DFT results

| Compound | Case | Method | Distance from the B atom to its nearest neighbour, S (charge +1) [Å] | Displacement of the B atom from the lattice site (charge +1) [Å] | Distance from the B atom to its nearest neighbour, S (charge 0) [Å] | Displacement of the B atom from the lattice site (charge 0) [Å] | Distance from the B atom to its nearest neighbour, S (charge -1) [Å] | Displacement of the B atom from the lattice site (charge -1) [Å] |
|---|---|---|---|---|---|---|---|---|
| sphalerite (ZnS) | B on Zn's site | hybrid DFT (HSE06) | 1.99 | 0.01 | 1.89 | 0.74 | 1.90 | 1.14 |